Relaxed structures from a DFT study of these cases:
- a Zn vacancy with added 2 H near the interface of amorphous Al2O3 on ZnO(11-20)
- a Zn vacancy near the interface of amorphous Al2O3 on ZnO(11-20)

They can include metastable forms and reference structures, such as a clean host or a free molecule. Learned potentials proposed many of the starting structures, and made any amorphous part.

A periodic cell (Al50H2O139Zn63), relaxed in r2SCAN:
254
Lattice="11.2082 0 0 0 10.4233 0 0 0 24.4161" pbc="T T T"
Zn 7.526 2.709 0.256
O 3.936 7.17 0.515
O 9.652 1.741 0.587
Zn 3.817 5.171 0.623
O 7.553 10.064 0.595
Zn 9.544 10.208 0.593
O 7.536 4.626 0.686
O 3.774 2.09 0.848
Zn 1.854 2.628 0.789
O 1.857 4.633 0.758
O 9.461 7.295 0.842
Zn 1.988 7.929 0.776
Zn 7.626 7.949 0.825
O 1.988 9.83 0.793
Zn 3.734 0.085 0.944
Zn 9.291 5.263 0.94
O 6.714 2.095 2.178
Zn 10.333 2.529 2.249
Zn 6.628 5.214 2.247
Zn 6.72 0.141 2.304
O 4.721 4.657 2.284
Zn 4.819 7.815 2.257
O 4.869 9.804 2.34
O 10.375 9.778 2.339
Zn 1.023 10.409 2.346
O 1.024 1.972 2.379
Zn 4.874 2.693 2.399
O 10.396 4.527 2.361
O 1.118 7.188 2.424
O 6.672 7.211 2.351
Zn 10.473 7.824 2.434
Zn 1.021 5.236 2.472
Zn 7.601 2.627 3.848
O 3.897 1.965 3.94
O 9.458 1.963 3.913
O 7.573 4.599 3.905
O 3.903 7.211 3.9
O 7.597 9.792 3.894
Zn 2.021 2.571 3.966
O 2.017 4.55 3.992
Zn 3.861 5.235 3.951
Zn 9.445 5.169 3.99
O 9.475 7.149 3.989
Zn 2.039 7.841 4.021
Zn 7.612 7.808 3.966
O 2.021 9.808 3.969
Zn 3.897 10.405 3.964
Zn 9.464 10.411 3.956
O 6.697 1.951 5.491
Zn 10.417 2.558 5.528
O 4.809 4.56 5.536
Zn 6.678 5.184 5.541
Zn 4.831 7.79 5.548
Zn 6.698 10.397 5.542
O 1.077 1.937 5.566
Zn 4.834 2.583 5.562
O 10.421 4.535 5.572
Zn 1.074 5.169 5.611
O 1.089 7.146 5.599
O 6.692 7.162 5.585
Zn 10.426 7.769 5.595
O 10.41 9.748 5.557
O 4.83 9.766 5.571
Zn 1.062 10.386 5.584
O 9.499 1.9 7.144
Zn 7.639 2.539 7.118
O 7.638 4.515 7.123
O 7.634 9.723 7.138
O 3.905 1.922 7.164
Zn 2.03 2.543 7.175
O 2.025 4.516 7.198
Zn 3.886 5.149 7.176
Zn 9.505 5.134 7.214
O 3.902 7.134 7.158
O 9.505 7.112 7.205
Zn 2.028 7.748 7.224
Zn 7.644 7.749 7.202
O 2.013 9.723 7.171
Zn 9.508 10.346 7.21
Zn 3.844 10.385 7.151
O 6.737 1.861 8.742
Zn 6.716 5.123 8.743
O 4.882 9.661 8.708
O 1.101 1.882 8.775
Zn 4.874 2.511 8.784
Zn 10.442 2.485 8.763
O 4.859 4.516 8.751
O 10.434 4.463 8.814
Zn 1.096 5.097 8.841
O 1.113 7.068 8.828
O 6.736 7.107 8.847
Zn 4.84 7.619 8.81
Zn 10.474 7.733 8.804
O 10.428 9.703 8.82
Zn 1.121 10.319 8.84
Zn 6.8 10.319 8.807
H 4.52 9.9 9.584
Zn 2.135 2.463 10.324
Zn 7.663 2.474 10.347
O 7.666 4.452 10.309
O 9.52 1.795 10.375
O 4.001 2.142 10.428
Zn 3.905 4.936 10.428
O 3.926 6.939 10.384
O 9.567 7.045 10.416
Zn 2.128 7.724 10.395
O 1.966 9.615 10.382
O 7.704 9.651 10.384
O 1.988 4.487 10.461
Zn 9.538 5.054 10.469
Zn 7.699 7.691 10.456
Zn 9.577 10.222 10.533
O 5.029 9.479 11.469
H 4.186 9.886 11.715
Zn 10.534 2.374 11.909
O 1.198 1.785 11.972
O 6.785 1.796 12.049
Zn 6.809 5.043 11.988
Zn 4.875 7.599 11.987
Zn 1.226 10.2 12.037
Zn 4.864 2.406 12.104
O 10.53 4.341 12.068
O 4.928 4.493 12.121
Zn 10.488 7.617 12.054
Zn 6.727 10.204 12.074
Zn 1.151 5.149 12.157
O 6.76 7.031 12.22
O 1.239 7.175 12.242
O 10.503 9.598 12.215
O 8.036 4.115 13.121
O 9.251 6.519 13.21
O 8.015 9.287 13.226
O 2.746 9.454 13.201
O 2.471 4.219 13.315
O 9.333 1.527 13.411
O 3.591 1.67 13.444
Al 7.774 2.431 13.41
Al 2.052 2.502 13.374
O 3.788 6.78 13.414
Al 2.341 7.783 13.544
Al 9.685 4.826 13.638
Al 4.022 5.016 13.604
Al 7.863 7.558 13.555
Al 9.601 9.959 13.883
Al 3.723 0.101 14.236
O 0.663 2.852 14.376
O 0.23 5.519 14.357
O 5.39 10.11 14.438
O 11.147 0.28 14.61
O 6.818 1.996 14.813
Al 10.437 1.967 14.83
O 9.987 8.368 14.81
O 4.895 4.176 14.877
O 9.557 3.691 15.06
Al 11.174 7.065 15.12
O 1.407 8.131 15.073
Al 6.77 0.253 15.342
O 7.542 7.359 15.321
Al 1.296 4.315 15.368
O 8.553 10.375 15.517
O 2.594 0.283 15.683
O 2.759 5.538 15.688
Al 1.005 9.839 15.699
Al 6.174 3.224 15.932
O 2.44 3.027 16.102
O 6.861 4.878 16.245
Al 9.009 7.856 16.242
Al 3.787 4.138 16.307
O 4.98 7.717 16.325
Al 6.339 6.562 16.41
O 10.153 1.825 16.595
O 10.32 6.7 16.621
Al 9.935 3.578 16.789
O 4.706 2.647 16.93
O 0.304 4.398 16.886
O 6.328 0.067 17.042
Al 3.177 1.565 16.958
Al 3.443 6.732 16.972
Al 9.459 0.207 17.08
O 11.136 9.759 17.2
O 7.302 2.769 17.339
O 4.526 5.362 17.502
Al 5.031 9.128 17.64
O 1.731 6.805 17.726
O 8.746 8.808 17.685
O 3.932 0.072 17.884
Al 7.409 4.598 17.918
Al 0.164 5.918 17.98
O 7.194 6.603 18.002
Al 7.014 1.275 18.203
O 9.175 4.458 18.156
O 3.873 7.898 18.405
O 2.133 1.574 18.494
O 8.667 0.753 18.607
O 2.78 4.144 18.928
Al 7.606 8.103 18.868
Al 11.1 9.035 18.854
Al 1.312 3.057 19.128
Al 4.498 4.515 19.079
O 10.683 7.312 19.125
Al 2.357 7.641 19.149
O 6.154 9.114 19.141
Al 2.829 0.12 19.24
O 6.255 4.182 19.239
O 1.628 9.231 19.317
O 10.851 2.397 19.356
O 0.38 4.762 19.412
Al 9.96 3.963 19.747
O 6.281 1.485 19.902
Al 9.675 1.271 20.082
O 10.381 9.958 20.182
O 8.638 2.786 20.314
Al 5.735 10.267 20.447
Al 6.965 3.141 20.522
O 2.186 6.642 20.501
O 8.158 7.742 20.496
Al 9.8 6.966 20.648
Al 2.319 4.805 20.701
O 3.93 10.297 20.677
O 4.189 4.739 20.822
O 1.734 3.049 20.905
O 9.47 5.24 20.915
O 6.876 4.387 21.813
O 11.034 7.651 21.767
O 6.651 9.663 21.837
O 1.382 0.156 22.024
O 10.136 1.176 21.968
Al 10.873 9.925 21.952
Al 5.29 5.089 22.131
O 5.46 6.85 22.146
Al 7.104 7.795 22.115
Al 1.635 1.961 22.224
Al 1.603 7.107 22.151
O 1.823 5.285 22.387
Al 3.139 10.115 22.356
Al 8.645 4.947 22.514
O 2.934 8.277 22.543
O 3.295 1.578 22.728
O 8.477 6.8 22.784
O 8.783 3.303 23.11
Al 10.11 2.262 23.374
Al 4.58 7.928 23.412
O 10.151 9.231 23.439
O 0.665 2.743 23.519
O 4.626 4.175 23.52
O 6.122 1.581 23.622
O 10.294 5.331 23.602
Al 10.213 7.374 23.558
O 4.517 9.815 23.584
Al 6.359 10.171 23.607
Al 4.551 2.399 23.677
Al 0.834 5.113 23.793
O 6.391 8.256 23.806
O 0.864 7.008 23.921

A periodic cell (Al50H2O139Zn63, charge +1, net moment 1 μB), relaxed in r2SCAN:
254
Lattice="11.2082 0 0 0 10.4233 0 0 0 24.4161" pbc="T T T"
Zn 7.518 2.658 0.28
O 3.923 7.164 0.522
O 9.626 1.742 0.592
Zn 3.807 5.164 0.623
O 7.542 10.056 0.606
Zn 9.533 10.204 0.591
Zn 1.845 2.622 0.795
O 1.85 4.625 0.764
O 7.549 4.559 0.786
O 9.447 7.277 0.845
Zn 1.974 7.918 0.77
Zn 7.617 7.941 0.825
O 1.981 9.816 0.822
Zn 3.726 0.08 0.944
O 3.764 2.085 0.857
Zn 9.295 5.248 0.928
O 6.696 2.077 2.207
Zn 6.704 0.123 2.312
Zn 10.319 2.525 2.254
O 4.709 4.652 2.294
Zn 6.604 5.217 2.287
Zn 4.801 7.81 2.255
O 10.36 9.775 2.344
O 1.008 1.967 2.386
Zn 4.858 2.685 2.407
O 10.386 4.523 2.37
O 1.104 7.186 2.43
O 6.659 7.203 2.359
Zn 10.459 7.818 2.431
O 4.853 9.797 2.351
Zn 1.008 10.404 2.36
Zn 1.013 5.234 2.47
O 9.446 1.962 3.922
Zn 7.588 2.619 3.862
O 7.563 4.594 3.924
O 3.89 7.209 3.906
O 7.586 9.788 3.909
O 3.882 1.963 3.952
Zn 2.006 2.57 3.97
O 2.001 4.55 3.999
Zn 3.844 5.233 3.957
Zn 9.439 5.168 3.992
O 9.463 7.147 3.993
Zn 2.027 7.839 4.021
Zn 7.601 7.807 3.971
O 2.009 9.807 3.983
Zn 3.886 10.403 3.972
Zn 9.452 10.41 3.96
O 6.684 1.951 5.506
Zn 10.405 2.56 5.534
O 4.797 4.56 5.544
O 1.064 1.94 5.575
Zn 4.82 2.582 5.569
O 10.407 4.538 5.579
Zn 1.06 5.172 5.613
Zn 6.662 5.187 5.555
O 1.076 7.15 5.604
O 6.679 7.162 5.592
Zn 4.818 7.792 5.55
Zn 10.413 7.773 5.594
O 4.816 9.768 5.585
O 10.4 9.752 5.566
Zn 1.053 10.389 5.592
Zn 6.684 10.397 5.552
Zn 7.627 2.54 7.13
O 7.625 4.517 7.13
O 7.629 9.725 7.146
O 3.89 1.925 7.173
O 9.489 1.904 7.153
Zn 2.018 2.551 7.18
O 2.01 4.524 7.203
Zn 9.492 5.138 7.22
Zn 3.871 5.15 7.182
O 3.888 7.135 7.16
O 9.493 7.118 7.207
Zn 7.63 7.75 7.21
Zn 2.016 7.752 7.224
O 2 9.729 7.186
Zn 3.836 10.389 7.168
Zn 9.496 10.352 7.214
O 6.721 1.865 8.749
O 4.876 9.661 8.718
O 1.09 1.887 8.78
Zn 4.859 2.511 8.792
Zn 10.428 2.494 8.774
O 4.842 4.514 8.758
O 10.422 4.471 8.816
Zn 1.081 5.105 8.846
Zn 6.701 5.121 8.755
O 1.1 7.081 8.832
Zn 4.831 7.621 8.807
Zn 10.455 7.733 8.809
O 10.418 9.707 8.828
Zn 1.093 10.334 8.835
Zn 6.792 10.323 8.814
O 6.723 7.104 8.85
H 4.548 9.886 9.614
Zn 2.117 2.481 10.337
O 7.654 4.45 10.311
O 9.509 1.794 10.377
O 3.981 2.124 10.429
Zn 7.652 2.472 10.36
Zn 3.893 4.949 10.439
O 3.907 6.95 10.38
O 9.554 7.048 10.415
Zn 2.112 7.714 10.407
O 1.899 9.603 10.385
O 7.687 9.651 10.39
O 1.976 4.496 10.46
Zn 9.523 5.056 10.479
Zn 7.684 7.69 10.467
Zn 9.553 10.223 10.55
O 5.005 9.483 11.453
H 4.174 9.879 11.751
Zn 10.521 2.372 11.92
O 1.189 1.78 11.973
Zn 6.796 5.039 11.997
Zn 4.866 7.602 11.992
O 6.77 1.792 12.05
Zn 4.852 2.407 12.111
O 10.519 4.339 12.066
O 4.913 4.492 12.116
Zn 10.471 7.611 12.064
Zn 1.198 10.202 12.072
Zn 6.702 10.198 12.095
Zn 1.134 5.147 12.173
O 6.746 7.029 12.219
O 1.229 7.179 12.234
O 10.49 9.593 12.215
O 8.027 4.106 13.115
O 9.233 6.511 13.201
O 8.008 9.279 13.221
O 2.74 9.452 13.187
O 2.463 4.212 13.303
O 9.323 1.521 13.41
O 3.581 1.663 13.44
Al 7.762 2.424 13.414
Al 2.044 2.497 13.382
O 3.776 6.779 13.406
Al 2.331 7.781 13.545
Al 9.673 4.822 13.64
Al 4.008 5.015 13.609
Al 7.851 7.552 13.56
Al 9.587 9.952 13.893
Al 3.717 0.096 14.236
O 0.648 2.852 14.371
O 0.222 5.52 14.351
O 5.391 10.104 14.41
O 11.142 0.275 14.604
O 6.807 1.989 14.814
Al 10.426 1.962 14.831
O 9.976 8.358 14.809
O 4.887 4.168 14.871
O 9.544 3.687 15.059
Al 11.168 7.063 15.127
O 1.399 8.132 15.069
Al 6.76 0.245 15.339
O 7.531 7.354 15.322
Al 1.284 4.31 15.37
O 8.544 10.369 15.514
O 2.59 0.276 15.679
O 2.752 5.533 15.675
Al 0.997 9.839 15.703
Al 6.165 3.219 15.934
O 2.431 3.02 16.09
O 6.85 4.874 16.244
Al 8.998 7.846 16.247
Al 3.778 4.131 16.302
O 4.968 7.713 16.322
Al 6.327 6.557 16.412
O 10.142 1.819 16.593
O 10.311 6.693 16.623
Al 9.923 3.573 16.789
O 4.695 2.642 16.928
O 0.293 4.393 16.884
O 6.316 0.057 17.036
Al 3.169 1.56 16.958
Al 3.435 6.728 16.97
Al 9.447 0.202 17.083
O 11.127 9.758 17.201
O 7.291 2.762 17.341
O 4.514 5.356 17.496
Al 5.021 9.121 17.643
O 1.725 6.8 17.721
O 8.737 8.805 17.687
O 3.923 0.067 17.884
Al 7.398 4.595 17.917
Al 0.159 5.914 17.979
O 7.186 6.601 18.002
Al 7 1.267 18.2
O 9.164 4.451 18.156
O 3.866 7.89 18.407
O 2.122 1.569 18.491
O 8.655 0.749 18.61
O 2.768 4.138 18.926
Al 7.598 8.1 18.872
Al 11.095 9.039 18.857
Al 1.302 3.05 19.127
Al 4.486 4.509 19.075
O 10.682 7.314 19.121
Al 2.348 7.636 19.148
O 6.146 9.112 19.144
Al 2.821 0.117 19.239
O 6.244 4.179 19.237
O 1.621 9.227 19.321
O 10.84 2.391 19.357
O 0.371 4.757 19.411
Al 9.952 3.958 19.741
O 6.271 1.48 19.903
Al 9.661 1.268 20.083
O 10.373 9.957 20.191
O 8.629 2.786 20.326
Al 5.724 10.262 20.45
Al 6.952 3.135 20.514
O 2.173 6.638 20.502
O 8.152 7.736 20.503
Al 9.799 6.964 20.635
Al 2.308 4.8 20.697
O 3.919 10.295 20.681
O 4.178 4.731 20.82
O 1.721 3.044 20.907
O 9.463 5.24 20.906
O 6.865 4.382 21.81
O 11.018 7.632 21.776
O 6.635 9.655 21.843
O 1.367 0.158 22.041
O 10.117 1.178 21.979
Al 10.859 9.931 21.96
Al 5.277 5.083 22.127
Al 7.09 7.786 22.117
Al 1.625 1.963 22.229
O 5.445 6.845 22.152
Al 1.591 7.097 22.152
O 1.821 5.277 22.389
Al 3.127 10.112 22.355
Al 8.629 4.942 22.484
O 2.917 8.273 22.552
O 3.284 1.577 22.738
O 8.449 6.778 22.801
O 8.759 3.314 23.132
Al 10.095 2.269 23.377
Al 4.564 7.921 23.414
O 10.14 9.221 23.444
O 0.65 2.753 23.525
O 4.628 4.172 23.529
O 6.113 1.57 23.644
O 10.285 5.317 23.602
Al 10.203 7.361 23.555
O 4.502 9.81 23.591
Al 6.346 10.159 23.613
Al 4.542 2.395 23.684
Al 0.828 5.091 23.789
O 6.376 8.249 23.815
O 0.851 6.993 23.927

A periodic cell (Al50H2O139Zn63, charge +2), relaxed in r2SCAN:
254
Lattice="11.2082 0 0 0 10.4233 0 0 0 24.4161" pbc="T T T"
Zn 7.508 2.658 0.28
O 3.918 7.163 0.527
O 9.626 1.746 0.595
Zn 3.804 5.163 0.617
O 7.541 10.053 0.61
Zn 9.529 10.206 0.586
Zn 1.845 2.62 0.797
O 1.848 4.621 0.768
O 7.551 4.553 0.791
O 9.445 7.272 0.85
Zn 1.967 7.906 0.759
Zn 7.616 7.934 0.816
Zn 3.73 0.077 0.936
O 3.76 2.081 0.863
Zn 9.297 5.245 0.928
O 1.987 9.8 0.857
O 6.691 2.074 2.219
Zn 4.8 7.809 2.249
Zn 6.702 0.121 2.31
Zn 10.316 2.529 2.254
O 4.71 4.653 2.297
Zn 6.605 5.214 2.286
O 10.356 9.777 2.348
O 1.005 1.966 2.392
Zn 4.853 2.685 2.406
O 10.385 4.524 2.379
O 1.1 7.188 2.434
O 6.659 7.199 2.361
Zn 10.455 7.819 2.428
O 4.85 9.796 2.356
Zn 1.002 10.407 2.371
Zn 1.013 5.235 2.463
O 9.443 1.966 3.928
Zn 7.586 2.624 3.866
O 7.561 4.599 3.932
O 3.89 7.213 3.908
O 7.583 9.79 3.914
O 3.879 1.967 3.958
Zn 2.004 2.577 3.969
O 2.002 4.556 4
Zn 3.846 5.237 3.955
Zn 9.438 5.173 3.992
O 9.462 7.154 3.997
Zn 2.027 7.842 4.018
Zn 7.6 7.808 3.968
O 2.008 9.81 3.991
Zn 3.887 10.407 3.971
Zn 9.447 10.414 3.959
O 6.683 1.957 5.513
Zn 10.404 2.566 5.536
O 4.797 4.565 5.545
Zn 4.819 7.799 5.549
O 1.063 1.947 5.578
Zn 4.82 2.587 5.571
O 10.407 4.545 5.581
Zn 1.06 5.179 5.611
Zn 6.662 5.193 5.56
O 1.077 7.158 5.603
O 6.679 7.168 5.593
Zn 10.414 7.779 5.595
O 4.815 9.774 5.587
O 10.4 9.759 5.566
Zn 1.052 10.397 5.596
Zn 6.683 10.402 5.555
Zn 7.629 2.545 7.137
O 7.626 4.522 7.133
O 7.63 9.732 7.147
O 3.891 1.932 7.175
O 9.49 1.91 7.154
Zn 2.019 2.557 7.183
O 2.012 4.53 7.199
Zn 9.493 5.144 7.223
Zn 3.872 5.157 7.183
O 3.888 7.141 7.157
O 9.495 7.124 7.205
Zn 2.019 7.759 7.225
Zn 7.632 7.756 7.213
O 2 9.736 7.185
Zn 3.837 10.394 7.176
Zn 9.497 10.358 7.217
O 6.721 1.869 8.749
O 4.88 9.663 8.717
O 1.093 1.89 8.778
Zn 4.863 2.517 8.793
Zn 10.431 2.498 8.78
O 4.847 4.519 8.751
O 10.426 4.475 8.813
Zn 1.083 5.112 8.847
Zn 6.705 5.126 8.764
O 1.101 7.085 8.825
O 6.726 7.108 8.848
Zn 4.833 7.623 8.809
Zn 10.456 7.739 8.812
O 10.418 9.712 8.826
Zn 1.093 10.335 8.842
Zn 6.794 10.325 8.822
H 4.559 9.877 9.62
Zn 2.116 2.482 10.343
O 7.659 4.449 10.309
O 9.513 1.795 10.375
O 3.984 2.15 10.427
Zn 7.654 2.469 10.37
O 1.979 4.496 10.449
Zn 3.897 4.948 10.444
O 3.907 6.948 10.372
O 9.556 7.05 10.409
Zn 2.114 7.719 10.41
O 1.909 9.607 10.381
O 7.686 9.656 10.394
Zn 9.526 5.059 10.486
Zn 7.686 7.695 10.475
Zn 9.551 10.223 10.558
O 5.001 9.482 11.436
H 4.169 9.867 11.749
Zn 10.525 2.369 11.926
O 1.194 1.78 11.971
O 6.771 1.791 12.049
Zn 6.801 5.041 12.004
Zn 4.868 7.602 11.99
Zn 4.857 2.411 12.119
O 10.526 4.338 12.059
O 4.92 4.495 12.113
Zn 10.474 7.611 12.067
Zn 1.206 10.2 12.072
Zn 6.687 10.193 12.117
Zn 1.137 5.148 12.177
O 6.748 7.03 12.213
O 1.235 7.178 12.227
O 10.498 9.593 12.209
O 8.036 4.102 13.107
O 9.233 6.506 13.187
O 8.019 9.275 13.21
O 2.749 9.448 13.18
O 2.47 4.208 13.285
O 9.329 1.519 13.406
O 3.586 1.659 13.434
Al 7.768 2.421 13.415
Al 2.049 2.495 13.385
O 3.779 6.778 13.399
Al 2.334 7.78 13.544
Al 9.681 4.822 13.638
Al 4.008 5.016 13.61
Al 7.857 7.551 13.558
Al 9.593 9.948 13.893
Al 3.727 0.093 14.23
O 0.223 5.52 14.348
O 0.649 2.854 14.366
O 5.409 10.105 14.378
O 11.148 0.273 14.601
O 6.812 1.988 14.812
Al 10.43 1.959 14.831
O 9.978 8.35 14.802
O 4.888 4.164 14.866
O 9.546 3.687 15.056
Al 11.175 7.062 15.131
O 1.403 8.132 15.066
Al 6.765 0.243 15.334
O 7.534 7.354 15.317
Al 1.282 4.31 15.374
O 8.549 10.364 15.509
O 2.6 0.272 15.673
O 2.752 5.529 15.666
Al 1.004 9.839 15.704
Al 6.166 3.218 15.931
O 2.432 3.016 16.083
O 6.85 4.873 16.241
Al 9 7.845 16.246
Al 3.779 4.129 16.297
O 4.968 7.713 16.318
Al 6.328 6.558 16.407
O 10.139 1.818 16.59
O 10.313 6.691 16.624
Al 9.918 3.57 16.79
O 4.695 2.638 16.922
O 0.29 4.39 16.884
O 6.313 0.053 17.027
Al 3.172 1.556 16.956
Al 3.436 6.727 16.967
Al 9.448 0.199 17.081
O 11.13 9.757 17.198
O 7.286 2.761 17.341
O 4.511 5.352 17.492
Al 5.02 9.117 17.643
O 1.726 6.796 17.718
O 8.74 8.806 17.686
O 3.925 0.065 17.885
Al 7.395 4.6 17.916
Al 0.159 5.913 17.98
O 7.187 6.601 17.998
Al 6.994 1.261 18.196
O 9.16 4.447 18.158
O 3.867 7.886 18.406
O 2.12 1.566 18.485
O 8.652 0.75 18.608
O 2.764 4.135 18.924
Al 7.598 8.099 18.871
Al 11.095 9.04 18.857
Al 1.3 3.045 19.125
Al 4.482 4.508 19.073
O 10.683 7.314 19.121
Al 2.348 7.633 19.146
O 6.148 9.113 19.142
Al 2.82 0.115 19.236
O 6.242 4.181 19.236
O 1.621 9.225 19.323
O 10.836 2.39 19.356
O 0.369 4.756 19.412
Al 9.951 3.956 19.742
O 6.268 1.478 19.9
Al 9.659 1.266 20.082
O 10.371 9.956 20.194
O 8.629 2.783 20.336
Al 5.722 10.261 20.447
Al 6.947 3.132 20.507
O 2.17 6.636 20.502
O 8.15 7.731 20.505
Al 9.798 6.961 20.63
Al 2.304 4.797 20.692
O 3.916 10.293 20.683
O 4.173 4.727 20.819
O 1.718 3.04 20.905
O 9.46 5.238 20.909
O 6.861 4.378 21.809
O 11.012 7.624 21.781
O 6.629 9.653 21.846
O 10.117 1.179 21.986
Al 10.856 9.93 21.962
O 1.363 0.157 22.053
Al 5.271 5.081 22.124
Al 7.086 7.784 22.114
Al 1.621 1.963 22.229
O 5.441 6.842 22.155
Al 1.587 7.089 22.151
Al 3.123 10.109 22.349
O 1.819 5.272 22.389
Al 8.614 4.942 22.478
O 2.908 8.27 22.562
O 3.278 1.576 22.745
O 8.44 6.774 22.811
O 8.745 3.31 23.135
Al 10.093 2.271 23.378
Al 4.559 7.918 23.413
O 0.648 2.768 23.527
O 4.628 4.17 23.532
O 10.142 9.217 23.451
O 10.277 5.303 23.607
Al 10.199 7.356 23.553
O 4.495 9.808 23.594
Al 6.342 10.156 23.612
O 6.109 1.567 23.657
Al 4.538 2.394 23.685
Al 0.822 5.066 23.782
O 6.37 8.248 23.819
O 0.843 6.977 23.933
